Compound	Symmetry	Case	Functional	Remark	Result
the gas-phase ligand exchange AlH2F + SiH4 → AlH3 + SiH3F	-	-	r2SCAN-D4//ωB97X-D3(BJ)	not checked against measurements; the saddle lies below the separated products	activation enthalpy at 298 K (from separated reactants, singlet path) 42.0 kJ/mol
shorted capacitor of wurtzite Al0.67Sc0.33N (0001) on Pt(111) and under Hf-ended HfN(111)	-	8 cation planes thick, ordered alloy with zigzag chains of the rarer cation, fcc Pt and rock-salt HfN strained to fit the film, abrupt single-domain model, polarized away from the top interface	r2SCAN+rVV10	the same calculation in HSE06 missed its lab check	electron barrier (interface that the polarization points away from) 0.90 eV; electron barrier (interface that the polarization points toward) 2.25 eV; hole barrier (interface that the polarization points away from) 2.50 eV; hole barrier (interface that the polarization points toward) 1.15 eV
bare aluminum (111) substrate	-	loss peak (mostly the antisymmetric C-H stretch of CH3 bonded to Si) in the infrared difference spectrum (after less before, reacting groups only, field normal to the surface, 20 cm-1 line width) of the step SiMe3* → SiMe2* + Me* (earlier: SiMe3(NMe2) dissociates at its bond to NMe2), 1.1 nm² surface cell	r2SCAN+rVV10	not checked against measurements; the product may have lower forms	infrared intensity lost (per cell, as that of one line of the same height) 19 km/mol
the aqueous equilibrium [RhCl(H2O)5]²⁺ ⇌ [RhCl(OH)(H2O)4]⁺ + H⁺	-	-	DLPNO-CCSD(T)/CBS//B3LYP-D4 plus ωB97M-V/SMD solvation with no outer waters and a literature proton hydration energy	the same calculation in ωB97M-V/SMD missed its lab check; the method's mean absolute error on like measurements is 4.4 log units	pKa at 25 °C -1.4
In-Ga-Zn oxide (amorphous, 1:4:1 metal atomic ratio)	-	Ga atom (bonded to 4 O; 3.09 Å from the defect) at interstitial H (charge -1; as H on metal; nearest metals Ga at 1.7 Å, Zn at 1.8 Å, Ga at 2.8 Å, Ga at 3.0 Å and Ga at 3.1 Å)	HSE06 on r2SCAN geometries	such values missed their lab check; a learned potential made the glass; usually not the lowest form at this charge	quadrupole coupling C_Q of ⁷¹Ga 14.5 MHz
bare 4H-SiC(11-20)	-	reacted SiH4 (split into SiH3 (on C) and H (on Si)), coverage 0.93 per nm²	r2SCAN on r2SCAN+rVV10 geometries	other products may be lower	shift of the vacuum level by the adsorbate (relative to the adsorbate-free surface) -0.43 eV
inward diffusive transport of H at the mixed Si–Ti termination of TiSi(210)	-	axes b < c < a, the most weakly bound atom of an adsorbed layer of 10.3 H atoms/nm² (10 per cell), with the others left on the surface, from its most stable site on the surface to that up to 2.15 Å deep, no tunneling	RPBE + harmonic transition-state theory on rescaled rev-vdW-DF2 geometries and vibrations	not checked against measurements; the saddle leads to a state with another adatom moved	log10 of the rate constant in s⁻¹ (200 °C) 6.0; log10 of the rate constant in s⁻¹ (300 °C) 7.3; log10 of the rate constant in s⁻¹ (400 °C) 8.1
gallium zinc oxide (amorphous, 5 Ga per 1 Zn)	-	O atom (bonded to 3 Ga; 3.03 Å from the defect) at interstitial H (charge -1; as H on metal; nearest metals Ga at 1.6 Å, Ga at 2.3 Å, Ga at 2.6 Å, Ga at 3.0 Å and Ga at 3.2 Å)	LAK on r2SCAN geometries	such values missed their lab check; a learned potential made the glass; usually not the lowest form at this charge	quadrupole coupling C_Q of ¹⁷O 5.38 MHz
unpassivated (110) face of rutile-structured TiO₂	-	ordered monolayer of the carboxylic acid C12H22O2 (R-COOH → RCOO* + H*, R = undec-10-enyl, H* on a surface anion), Γ = 3.49 molecules nm⁻², 2/cell	rev-vdW-DF2	not checked against measurements; sensitive to the slab's thickness; protons moved, so the layer isn't quite the equation's product	reaction energy per molecule (from the uncoated surface and the gas, negative if favourable) -2.38 eV; reaction energy per area (from the uncoated surface and the gas, negative if favourable) -8.3 eV/nm²
indium zinc oxide (amorphous, 1 In per 1 Zn)	-	O atom (bonded to 4 In; 3.46 Å from the defect) at an O vacancy (charge 0; the missing O was bonded to 2 In and 2 Zn; nearest metals In at 1.7 Å, In at 2.0 Å, Zn at 2.1 Å, Zn at 2.5 Å and In at 3.6 Å)	r²SCAN	such values missed their lab check; a learned potential made the glass	quadrupole coupling C_Q of ¹⁷O -2.24 MHz; field-gradient asymmetry η 0.39
dimerized Si(100) (2×1) fully covered by OH/H pairs, one per dimer, with the OH groups in line along one side of the row	-	Cl atom (in Cl3Ge; bonded to Ge; accepting an H bond from O; one of 3 alike) of reacted GeCl4 (split into Cl3Ge (on Si) and Cl (on Si)), adsorption density 0.85 nm⁻²	r2SCAN ΔSCF on r2SCAN+rVV10 geometries	not checked against measurements; the surface is metastable, as it has a lower form; includes a rearrangement of the slab; other products may be lower	core-level Cl 2p3/2 binding-energy shift (relative to Cl bonded to Ge in gaseous GeCl4) -2.78 eV; initial-state part of the Cl 2p3/2 shift (relative to Cl bonded to Ge in gaseous GeCl4) -1.04 eV; final-state (screening) part of the Cl 2p3/2 shift (relative to Cl bonded to Ge in gaseous GeCl4) -1.74 eV
bixbyite In2O3	Ia-3	Ga on In's site next to Zn on In's site, charge 0, spin 1/2, on the In site with 6 O at a mean 2.18 Å and the In site with 6 O at a mean 2.19 Å, about C1 symmetry, nucleus: Ga with 6 O at 1.97 to 2.12 Å, part of the defect, 2.12 Å from the atom with the most spin	HSE06	a lower, rearranged state exists; the isotropic part lacks core polarization	isotropic ⁶⁹Ga hyperfine coupling a -43.2 MHz; axial ⁶⁹Ga hyperfine coupling b (A∥ = a + 2b) 0.69 MHz
vacuum-separated Hf₀.₅Zr₀.₅O₂ (100) slab containing 6 cation planes and constructed from the antipolar orthorhombic structure (space group Pbca)	-	indexed using lattice parameters 10.0, 5.2 and 5.1 Å, alternating planes of hafnium and zirconium, uptake of 2 H₂O per 27 Å² cell on each face	HSE06 on r2SCAN+rVV10 geometries	the same calculation in r2SCAN+rVV10 missed its lab check; the bare film is only metastable	energy change from the bare film (per H2O taken up, negative if favorable) -1.558 eV
α-Al2O3	R-3c	Os on Al's site, charge +1, spin 1, about C1 symmetry, nucleus: O with 3 Al at 1.85 to 2.00 Å and 1 Os at 1.98 Å, 1.98 Å from the atom with the most spin	r2SCAN on HSE06 geometries	not fully relaxed; in a test radical the isotropic part was over 25% off the all-electron value	isotropic ¹⁷O hyperfine coupling a -5.65 MHz; axial ¹⁷O hyperfine coupling b (A∥ = a + 2b) -5.83 MHz
gallium zinc oxide (amorphous, 1 Ga per 5 Zn)	-	Zn atom (bonded to 4 O; 3.64 Å from the defect) at interstitial H (charge -1; as H on metal; nearest metals Zn at 1.6 Å, Zn at 1.6 Å, Zn at 2.8 Å, Zn at 2.9 Å and Zn at 3.2 Å)	LAK on r2SCAN geometries	such values missed their lab check; a learned potential made the glass; usually not the lowest form at this charge; includes a lasting rearrangement of the glass	quadrupole coupling C_Q of ⁶⁷Zn 30.6 MHz
stepped Rh(211) slab with one Nb-for-Rh substitution in its topmost atomic plane	-	-	rev-vdW-DF2	-	height of Nb above the clean surface's top atoms 0.00 Å; displacement of Nb from the lattice site 0.10 Å; distance from Nb to the nearest Rh 2.52 Å; Bader charge of Nb 1.18 e; largest displacement of a host atom 0.07 Å